Computed values

When PbBiSbTe in No. 160 (temperature: 300, bands: hse06, doping: 19) is calculated with Boltzmann transport with scattering in proportion to the density of states (r2SCAN's bands fitted to HSE06's, with spin-orbit coupling), the Seebeck coefficient with 10¹⁹ electrons per cm³ at 300 K, with scattering in proportion to the density of states is -20 μV/K and the Seebeck coefficient with 10¹⁹ holes per cm³ at 300 K, with scattering in proportion to the density of states is 41 μV/K.
We ran Boltzmann transport with scattering in proportion to the density of states (r2SCAN's bands fitted to HSE06's, with spin-orbit coupling) on half-Heusler LuPtSb (temperature: 300, bands: hse06, doping: 19) and found that its Seebeck coefficient with 10¹⁹ electrons per cm³ at 300 K, with scattering in proportion to the density of states is 14 μV/K and its Seebeck coefficient with 10¹⁹ holes per cm³ at 300 K, with scattering in proportion to the density of states is 111 μV/K.